Computed values

Crystal; Space group; System; Method; Lowest optical phonon at the zone centre (negative if imaginary) [cm⁻¹]
Be2CdZn2S5; R3m; +2% biaxial strain in the (11-20) plane; r²SCAN; 44.27
ScAg2NaCl6; R3; -; HSE06; 26.48